When orthorhombic Ti2VSi3 in Amm2, no. 38 is calculated with DFT-r2SCAN, the a-axis lattice constant is 3.565 Å, the length of lattice vector b is 3.743 Å, the unit cell dimension c is 12.49 Å, the mass per unit volume is 4.603 g/cm^3, the mean nearest-neighbour (NN) spacing is 2.590 Å and the min. V–1NN distance is 2.594 Å. We ran DFT-PBEsol on tetragonal silver aluminum diselenide in P-4m2, no. 115 (+3% isotropic strain within the (001) plane) and found that its median ħω of optical transitions is 4.662 eV, its strain energy is 7.304 meV atom⁻¹ and its average in-plane stress (tensile positive) is 1.636 GPa. When orthorhombic Mn3P in Cmcm, no. 63 (ε_[010] = -1.6%, uniaxial) is calculated with DFT-PBEsol, the distance from Mn to its farthest first-shell neighbor is 2.674 Å and the avg. transverse strain ε_T is 0.543 %. When trigonal Ga2B2As3Sb in P3m1, no. 156 (+2% isotropic strain within the (10-10) plane) is calculated with PET-MAD-S 1.6 (machine-learned potential), the strain energy is 9.163 meV atom⁻¹ and the average in-plane stress (tensile positive) is 3.617 GPa.